the reaction AlCpI2* → AlI2* + (Cp)* on Al-terminated Al3Ta(110) was studied in rev-vdW-DF2 (remark: this method puts whole depositions too far uphill), where its reaction energy E<sub>rxn</sub>, non-interacting separate adsorbates equals 0.28 eV.